{"formula": "NiCo₃Fe₃", "sg": "I4mm", "xc": "GGA-PBEsol", "elastic constant C13 [GPa]": 171.0, "elastic constant C33 [GPa]": 300.1, "elastic constant C44 [GPa]": 116.7, "largest local magnetic moment (spin contribution) [μ_B]": 2.479, "Poisson's ratio (Hill)": 0.338, "longitudinal sound speed in the polycrystalline material [km s⁻¹]": 6.007}
{"formula": "Ca₆SO₂I₆", "sg": "P3̄1m", "xc": "vdW-DF-cx", "elastic constant C13 [GPa]": 11.38, "elastic constant C33 [GPa]": 43.50, "elastic constant C44 [GPa]": 11.24, "Poisson's ratio (Hill)": 0.273}